First-principles data

r2SCAN gives InVO4 (space group Cmcm) a magnetic moment of 0.00 μB/atom.
r2SCAN+U predicts that LiCoCrO4 (space group No. 74) has a magnetic moment of 0.00 μB/atom.
r2SCAN+U predicts that HfSiO4 (space group I41/amd) has a magnetic moment of 0.00 μB/atom.
r2SCAN gives K2PbF4 (space group P21/c) a magnetic moment of 0.00 μB/atom.
r2SCAN+rVV10 predicts that Rb2P2S6 (space group No. 71) has a magnetic moment of 0.00 μB/atom.
r2SCAN predicts that ordered ZnTe0.5Se0.5 (space group No. 160) has a magnetic moment of 0.00 μB/atom.
r2SCAN+rVV10 predicts that Pt5Te4 (space group P21/c) has a magnetic moment of 0.00 μB/atom.
r2SCAN gives Sr4LaO(BO3)3 (space group No. 8) a magnetic moment of 0.00 μB/atom.
r2SCAN gives P (space group No. 194) a magnetic moment of 0.00 μB/atom.
r2SCAN+rVV10 gives Ga2VSe4 (space group No. 164) a magnetic moment of 0.00 μB/atom.
r2SCAN gives LuFe6Sn6 (space group No. 191) a magnetic moment of 0.00 μB/atom.
r2SCAN gives Co2CuGe2 (space group P-6m2) a magnetic moment of 0.00 μB/atom.
r2SCAN gives BaMg2Bi2 (space group No. 164) a magnetic moment of 0.00 μB/atom.
r2SCANh predicts that SrAs2O6 (space group No. 162) has a magnetic moment of 0.00 μB/atom.
r2SCAN+rVV10 predicts that AgTe5 (space group Cmcm) has a magnetic moment of 0.00 μB/atom.
r2SCAN gives ScInTe3 (space group No. 36) a magnetic moment of 0.00 μB/atom.